DFT results

compound & symmetry & case & functional & remark & result \\
\hline
Si nitride Si-N bond cleavage by HF + H₃O⁺ (Si(OH)F₂-NHSiH₃ cluster, water as solvent) & - & 3 extra explicit H2O, [preassociated etchant] = 1 M, associative alternative to the lowest-energy path found & r²SCAN-D4/SMD//B3LYP-D4 & this method missed its lab check; rough, as a constrained structure stands in for a saddle; ωB97M-V's Si-N barriers are far below those from measured etch rates & activation free energy at 25 °C (largest rise from the reactants or any earlier minimum) 47.3 kJ mol⁻¹ \\
amorphous SiO2 with 4.1 Si-CH3 per nm² & - & Cl atom (bonded to Si of the surface) of reacted BCl3 (split into CH3BCl2 (with CH3 from the slab, with no bond to the surface) and Cl (on Si)), coverage 0.69 per nm² & PBEsol ΔSCF on r²SCAN+rVV10 geometries & not checked against measurements; one small patch, and a learned potential made the glass; other products may be lower & Cl 2p3/2 XPS chemical shift referenced to the Cl atom bonded to B in the free BCl₃ molecule -2.03 eV \\
Mo(110) with 3.6×10¹⁴ Br/cm² on its terrace & - & etch step *MoBr2 + *Br → MoBr3(g) (the Mo is an adatom, and takes Br from the terrace), simulation cell with a 1.12 nm² cross-section parallel to the surface & r²SCAN+rVV10 & not checked against measurements & reaction energy to the most stable adsorbed product state found 0.34 eV \\
Si(111), with one H on each top Si atom & - & etch step (*Si)3Si• + HBr(g) → (*Si)3SiBr + H(g) (the dangling bond taking Br from HBr), 1.15 nm² cell & r²SCAN+rVV10 & not checked against measurements & initial-state adsorption energy Ead (negative for binding) -0.30 eV; ΔE (separated reactants → separated products) 0.20 eV; E(adsorbed products) − E(separated reactants) 0.17 eV; E_des of the gaseous product 0.04 eV \\
HI adspecies on the Al termination of CuAl₂(001) (theta phase) & - & - & detailed balance with unit sticking on rev-vdW-DF2 & this method missed its lab check on binding energies; some starts fell apart, so it may be short-lived & common logarithm of the desorption rate coefficient k_des in s⁻¹ at 200 °C 11.4; common logarithm of the desorption rate coefficient k_des in s⁻¹ at 300 °C 11.9; common logarithm of the desorption rate coefficient k_des in s⁻¹ at 400 °C 12.2 \\
glassy Zr₂Al₂O₇ & - & reaction Al-O + H2O → Al-OH + H-O of one molecule with one Al-O bond, for a representative 1.81 Å bond between the Al under attack (bound to 5 O) and the leaving-group O (bound to 1 Al and 2 Zr, at 112° and 133° to the bond) & PBE0-D3(BJ) on r²SCAN+rVV10 geometries & barely checked against measurements; a learned potential made the glass; other bonds change too; probably about 0.2 eV too low, to judge by coupled cluster on molecules; the search is unsure in glasses with a metal; includes the molecule's move from another atom, where it may react more easily; the attacked bond doesn't fully break; a higher saddle may lie on the way & E_act with respect to the molecule's most favorable state next to the bond 0.48 eV \\
2H-aluminium nitride & - & niobium incorporated on the aluminum sublattice & DFT-HSE06 & less sure for a partly filled d or f shell; the host's gap may be too narrow & transition level ε(+/2+) measured from the VBM 2.76 eV; transition level ε(+/2+) measured down from the CBM 2.84 eV; transition level ε(0/+) measured from the VBM 3.53 eV; donor ionization energy (0/+) 2.07 eV; acceptor ionization energy (−/0) 5.14 eV; transition level ε(−/0) measured down from the CBM 0.46 eV \\
Si(111) with an overlayer of SiO₂ (model 2) & - & Si atom (bonded to 1 H at 1.46 Å and 3 O at 1.61 to 1.62 Å; 1.2 Å into the amorphous SiO2 from the interface) in a stack & PBEsol ΔSCF on HSE06 geometries & atoms' shifts narrowly missed their lab check; one small model of the interface; the frozen core made Si's shifts 12% too large in test molecules; includes this model's interface dipole & Si 2p CLS vs. mean BE inside the Si 2.59 eV; Si 2p BE shift due to initial-state effects, relative to the average BE inside the Si 0.77 eV; Si 2p binding-energy shift due to final-state effects (reference: average line inside the silicon) 1.82 eV \\
α-quartz germanium(IV) oxide & P3₁21 & vacancy–vacancy complex (V_O–V_O), charge +1, spin 1/2, about C1 symmetry, nucleus: Ge with 2 O at 1.78 Å and 1 Ge at 2.56 Å, with the most spin & DFT-HSE06 & this charge is never the stable one; the isotropic part lacks core polarization & smallest-magnitude principal value of the ⁷³Ge hyperfine tensor -368 MHz; principal HFCC A(⁷³Ge), intermediate in magnitude -372 MHz; ⁷³Ge A-tensor eigenvalue of largest magnitude -435 MHz \\
SiClOC(CH3)(CHC(CH3)(O)) adsorbed on Sc/Si-terminated ScSi(010) (axes c < a < b) & - & - & rev-vdW-DF2 & the program warned about an electronic state & net QTAIM charge on the adsorbate -1.89 e; ΔWF on adsorption, 1.16 nm² per adsorbate 0.55 eV; maximum harmonic vibrational wavenumber of the adsorbate 3071 1/cm \\
junction with 2 monolayers of bcc Ta(110) between two fcc Cu(111) electrodes & - & stack listed bottom to top, 14:10:14 surface unit cells, maximum strain 2.1%, twist between close-packed rows of successive crystals 9° then 9°, leads twinned & DFT-r2SCAN & an idealized interface & interface distance d_int between Ta and the top Cu 2.32 Å; separation of the closest Ta–Cu atom pair across the boundary between the Ta and the upper Cu 2.53 Å \\
one N atom replacing one O atom in amorphous Ga-Zn oxide (Ga:Zn atomic ratio 5:1) & - & O position with first-shell Ga at 1.79, 1.88, 1.91 Å in the undefected host, EF at the CB minimum, (1/2)N₂ and (1/2)O₂ as energy references & DFT-HSE06 & a learned potential made the glass; not checked against measurements, and a related check on crystals missed; one site in one model & formation energy in charge state +1 6.53 eV; formation energy in charge state -1 2.83 eV \\